Within DFT (PBE), LiScIr4O8 (F-43m) (remark: doubtful) is found to have a hole effective mass (harmonic mean over directions) of 7.090 m0. K2SbNbO6 (P4/mmm) was studied in PET-OMat-S (machine-learned potential), where its G_Hill equals 109.7 GPa, its Hill-averaged Young's modulus equals 265.8 GPa, its C11 equals 345.8 GPa, its C12 equals 58.41 GPa, its C13 equals 56.68 GPa and its C33 equals 344.6 GPa.